Simulation summary

At the r²SCAN+rVV10 with HSE06 band edges level, interstitial Al in BiSbTe3 (P2/m) (an ordered alloy) (remark: a lower state may be missing; a further charge may be stable; this method missed its lab check) shows a highest stable charge of 3 e and a lowest stable charge of 1 e.

According to r²SCAN with HSE06 band edges, a substitutional magnesium impurity at the lanthanum site in hexagonal lanthana (P-3m1) (remark: this method missed its lab check) has a highest stable charge of 1 e and a lowest stable charge of -1 e.

At the r²SCAN with HSE06 band edges level, a nitrogen interstitial defect in inverse spinel zinc orthostannate (P4122) (remark: a lower state may be missing; a further charge may be stable) shows a highest stable charge of 3 e.

At the r²SCAN with HSE06 band edges level, a substitutional selenium impurity at the antimony site in cubic ordered AlSb0.125As0.875 (F-43m) (ordered alloy) (remark: this method missed its lab check) shows a highest stable charge of 1 e and a lowest stable charge of 0.00 e.

According to DD-RSH-CAM, a gold interstitial defect in zinc blende gallium phosphide (remark: a lower state may be missing; a further charge may be stable; this method missed its lab check) has a highest stable charge of 1 e and a lowest stable charge of -1 e.

At the HSE06 level, a substitutional tungsten impurity at the zirconium site in tetragonal zirconium silicate (ZrSiO4) (I41/amd) shows a highest stable charge of 2 e.

According to DD-RSH-CAM, a substitutional rhodium impurity at the molybdenum site in 2H-molybdenum diselenide (P63/mmc) (remark: a further charge may be stable) has a highest stable charge of 1 e.

At the r²SCAN with HSE06 band edges level, a palladium interstitial defect in zinc blende ZnSe (F-43m) (remark: a lower state may be missing; a further charge may be stable; a charge may not be stable) shows a highest stable charge of 2 e.

According to DD-RSH-CAM, a substitutional cadmium impurity at the aluminum site in cubic ordered AlSb0.75As0.25 (P-43m) (ordered alloy) (remark: a further charge may be stable; this method missed its lab check) has a highest stable charge of 0.00 e and a lowest stable charge of -1 e.